{"compound": "bare (110)-oriented molybdenum surface", "system": "surface Mo atom (bonded to 10 Mo, and to C of the adsorbate; level with the adsorbate-free surface's top heavy atom) beside intact adsorbed CF3COOH, coverage 0.89 × 10¹⁴ cm⁻²", "method": "r2SCAN on r2SCAN+rVV10 geometries", "ground-state QTAIM charge of Mo [e]": 0.19, "q_Bader(Mo) with the core hole (hole charge included) [e]": -0.27}